{"compound": "K2Li2PbO4", "space_group": "C2/m", "system": "neutral vacant Li site, 27-atom simulation cell", "method": "AM05", "net spin moment of the cell [μB]": 1, "largest spin moment on one atom [μB]": 0.529}
{"compound": "WMo2S6", "space_group": "Cm", "system": "2D form, thickness 1 layer", "method": "rVV10", "mean electron mass [m_e]": 0.43}
{"compound": "Ti10PtSb5", "space_group": "I422", "method": "LDA", "density of states within about 0.4 eV of the Fermi level [states/eV per atom]": 0.983}
{"compound": "Y2Pt3AgGe4", "space_group": "P-4m2", "system": "neutral Pt-on-Y antisite, 30-atom cell", "method": "PBEsol", "density of states within about 0.4 eV of the Fermi level [states/eV per atom]": 0.421}
{"compound": "HgZnSTe", "space_group": "Cm", "method": "N12", "energy of formation [eV/atom]": -0.3}
{"compound": "Sc2Sb", "space_group": "P4/nmm", "method": "r²SCAN+SOC", "density of states within about 0.2 eV of the Fermi level [states/eV per atom]": 0.851}
{"compound": "Pt3Pd2(110)", "space_group": "I4/mmm", "system": "7.8 Å thick film", "method": "PET-OMat-S (machine-learned potential)", "surface energy [J/m2]": 1.8}
{"compound": "FrCuAs", "space_group": "C2/m", "system": "(010) surface, 8.3 Å film", "method": "r²SCAN", "surface energy [J/m2]": 0.7}